Calculations on C2CaLiN (space group Pnma) with r2SCAN+rVV10 yield a formation energy from the elements of -0.56 eV per atom.

Calculations on Ba5Co2O10 (space group I422) with r2SCAN+U yield a formation energy from the elements of -2.07 eV per atom.

Calculations on Br4Cs4ITl (space group C2/m) with GGA-PBE yield a formation energy from the elements of -1.56 eV per atom.

With r²SCAN, we obtain for IrSbSi (space group Pmn21) a formation energy from the elements of -0.37 eV per atom.

Calculations on B6BaNi12 (space group R-3m) with r²SCAN yield a formation energy from the elements of -0.32 eV per atom.

With GGA-PBE, we obtain for ullmannite-type IrSSb a formation energy from the elements of -0.47 eV per atom.

With r²SCAN, we obtain for Cl4CrRb2 (space group I4/mmm) a formation energy from the elements of -1.93 eV per atom.

With r²SCAN, we obtain for NO3TiV (space group C2/m) a formation energy from the elements of -2.34 eV per atom.

With r2SCAN+rVV10, we obtain for PRb3Se4 (space group I-43m) a formation energy from the elements of -1.00 eV per atom.

Calculations on BiPd6Te3 (space group C2/m) with r²SCAN yield a formation energy from the elements of -0.33 eV per atom.

With r²SCAN, we obtain for LiAlSi (space group F-43m) a formation energy from the elements of -0.25 eV per atom.

Calculations on Au(AsF6)F2 (space group P-1) with r2SCAN+D4 yield a formation energy from the elements of -1.78 eV per atom.